ωB97X-D3(BJ) predicts that the transition state of the gas-phase abstraction Ir(acac)(cod) + OH → Ir(cyclo[CH2CH2CHCHCH2CHCHCH])(acac) + H2O (doublet path; acac: acetylacetonate, cod: 1,5-cyclooctadiene) has an absolute value of the imaginary frequency of 672 cm⁻¹, an overall charge on the first reactant's atoms by Hirshfeld (stockholder) partitioning of 0.12 e and a spin density summed over the first reactant's atoms of 0.32.

ωB97X-D3(BJ) gives the transition state of the gas-phase oxidative addition RhH(CO)3 + SiH2Cl2 → RhH(SiH2Cl)Cl(CO)3 (singlet path) an absolute value of the imaginary frequency of 156 cm⁻¹ and an overall charge on the first reactant's atoms by Hirshfeld (stockholder) partitioning of 0.16 e.